DFT results

compound; space group; theory; remark; E_form [eV per atom]
Hf2Ni6B; Fm-3m, No. 225; DFT-LDA; doubtful: it includes the strain energy of another functional's geometry; -0.47
CsRbMnCl4Br2; I-4m2, No. 119; revTPSS; doubtful: it includes the strain energy of another functional's geometry; -1.43
ordered Ge0.9Sn0.1; I-4, No. 82; PET-OMAD-S (machine-learned potential); -; 0.02
Ce4Pt3Au; Pmm2, No. 25; hybrid DFT (HSE06); doubtful: it includes the strain energy of another functional's geometry; -1.45
TaNbW2Se6Te2; P3m1, No. 156; rVV10; -; -0.34
Ni4InSn2Sb; I4/mmm, No. 139; SOGGA11; -; -0.06
NiAgPd2In2; P3m1, No. 156; DFT (r2SCAN); -; -0.32
Cs4Au2BiP; Amm2, No. 38; rSCAN; doubtful: it includes the strain energy of another functional's geometry; -0.52
Cs2PbTe2; Ibam, No. 72; r2SCAN+rVV10; doubtful: it includes the strain energy of another functional's geometry; -0.96
ordered BaMg0.75Cd0.25; P4/mmm, No. 123; DFT (PBEsol); -; -0.13
Sr2AuSb; Fm-3m, No. 225; WC; -; -0.94
CsScMgF6; P312, No. 149; DFT (PBEsol); -; -3.60
Sr2MgBi2; Cmc2_1, No. 36; DFT (PBEsol); -; -0.81
CsInSe3; Cc, No. 9; DFT (r2SCAN); -; -0.90
Mn2Pt2Ni7; C2/m, No. 12; DFT (r2SCAN); doubtful: it includes the strain energy of another functional's geometry; -0.13
Zn3HfSnO7; I4mm; MS-PBEl; doubtful: it includes the strain energy of another functional's geometry; -1.37